First-principles data

crystal	symmetry	case	method	result
zirconium titanate(100)	I-4m2, No. 119	7.8 Å film	DFT-LDA	VBM depth below vacuum 7.2 eV
ferrous selenide	-	(10-10) slab, about 10 Å thick, with S for the outermost Se	DFT (PBEsol)	electronic DOS in a window of about ±0.2 eV centered on the Fermi energy 1.164 states/eV per atom; spin polarization near the Fermi level -38.44 %; maximum spin magnetic moment on a single atom 2.285 Bohr magnetons